Computed values

Crystal & Symmetry & System & Theory & Remark & Result \\
\hline
wurtzite BAs & - & -0.5% biaxial strain in the (10-10) plane & PBEsol & - & ΔE vs. the undeformed cell 0.824 meV per atom; avg. in-plane stress (+ = tension) -1.892 GPa \\
Ge₃Si & Pmma & +1.5% biaxial strain in the (010) plane & PBEsol & - & ΔE vs. the undeformed cell 4.697 meV per atom; avg. in-plane stress (+ = tension) 2.251 GPa \\
RbRaF₆ & Pm3̄ & +2% uniaxial strain along [001], other dimensions held & PET-MAD-S 1.6 (machine-learned potential) & - & ΔE vs. the undeformed cell 0.681 meV per atom; σ (uniaxial, tension positive) 0.743 GPa \\
CsAgPo & P4/nmm & +1% biaxial strain in the (001) plane & PBEsol & - & ΔE vs. the undeformed cell 0.641 meV per atom; avg. in-plane stress (+ = tension) 0.301 GPa \\
Mg₃BN₃ & P4/mmm & -2% biaxial strain in the (001) plane & PBEsol & - & ΔE vs. the undeformed cell 8.063 meV per atom; avg. in-plane stress (+ = tension) -6.225 GPa \\
Rb₃KI₄ & Cmmm & -1% biaxial strain in the (001) plane & r²SCAN & - & ΔE vs. the undeformed cell 0.619 meV per atom; avg. in-plane stress (+ = tension) -0.208 GPa \\
ZnCdGa₄O₈ & C2/m & +2.4% shear strain between [001] and [010] & GFN1-xTB (tight binding) & - & ΔE vs. the undeformed cell 0.442 meV per atom; tangential stress 0.514 GPa \\
monteponite (CdO) & - & -0.8% biaxial strain in the (001) plane & LAK & - & ΔE vs. the undeformed cell 1.371 meV per atom; avg. in-plane stress (+ = tension) -1.742 GPa \\
LaTaO₄ & I4₁/a & +2.4% biaxial strain in the (001) plane & PET-OMat-S (machine-learned potential) & - & ΔE vs. the undeformed cell 11.21 meV per atom; avg. in-plane stress (+ = tension) 4.954 GPa \\
Fr2WOCl5 & I4mm & +3% biaxial strain in the (001) plane & HSE12 & - & ΔE vs. the undeformed cell 2.428 meV per atom; avg. in-plane stress (+ = tension) 0.326 GPa \\
Rb₂InBiI₆ & R3̄ & -3.6% biaxial strain in the (11-20) plane & r²SCAN & - & ΔE vs. the undeformed cell 6.491 meV per atom; avg. in-plane stress (+ = tension) -0.640 GPa \\
RbTaF₆ & Fm3̄m & +3% uniaxial strain along [111] & r²SCAN & - & ΔE vs. the undeformed cell 0.215 meV per atom; σ (uniaxial, tension positive) 0.093 GPa \\
wurtz-stannite MgCu₂SiSe₄ & - & +1.2% uniaxial strain along [010] & r²SCAN & - & ΔE vs. the undeformed cell 0.668 meV per atom; σ (uniaxial, tension positive) 0.815 GPa \\
GaN & - & +2% biaxial strain in the (10-10) plane & PBEsol & - & ΔE vs. the undeformed cell 9.858 meV per atom; avg. in-plane stress (+ = tension) 7.339 GPa \\
MoP₂ & C2/m & -3% biaxial strain in the (001) plane & PBEsol & - & ΔE vs. the undeformed cell 32.92 meV per atom; avg. in-plane stress (+ = tension) -12.92 GPa \\
LiNbO3-type ZnTiO₃ & - & +1.5% biaxial strain in the (0001) plane & MACE-MPA-0 (machine-learned potential) & - & ΔE vs. the undeformed cell 5.092 meV per atom; avg. in-plane stress (+ = tension) 5.053 GPa \\
moganite (SiO₂) & - & +1.5% biaxial strain in the (100) plane & BKS (force field) & doubtful & ΔE vs. the undeformed cell 2.357 meV per atom; avg. in-plane stress (+ = tension) 2.054 GPa \\
alpha-Ga2O3 & R-3c & +4.5% uniaxial strain along [1-100], other dimensions held & r²SCAN & - & ΔE vs. the undeformed cell 22.64 meV per atom; σ (uniaxial, tension positive) 15.80 GPa \\
ScInS₂ & R3m & -3.6% biaxial strain in the (0001) plane, other dimensions held & PBEsol & - & ΔE vs. the undeformed cell 23.43 meV per atom; avg. in-plane stress (+ = tension) -5.103 GPa \\
GaAl₇N₈ & Cmmm & -1% biaxial strain in the (001) plane & PBEsol & - & ΔE vs. the undeformed cell 3.675 meV per atom; avg. in-plane stress (+ = tension) -6.894 GPa \\
BaSrCdAs₂ & Cmc2₁ & -2% biaxial strain in the (001) plane & r²SCAN & - & ΔE vs. the undeformed cell 7.001 meV per atom; avg. in-plane stress (+ = tension) -1.865 GPa \\
Zr2TiPt3GeSi2 & Imm2 & +0.75% shear strain between [010] and [001] & PBEsol & - & ΔE vs. the undeformed cell 0.259 meV per atom; tangential stress 0.609 GPa \\
chalcopyrite CdSiP₂ & - & -0.5% biaxial strain in the (001) plane & r²SCAN & - & ΔE vs. the undeformed cell 0.389 meV per atom; avg. in-plane stress (+ = tension) -0.535 GPa \\
GaAl₃N₃As & P3m1 & -2.4% biaxial strain in the (0001) plane & HSE12s & doubtful & ΔE vs. the undeformed cell 15.32 meV per atom \\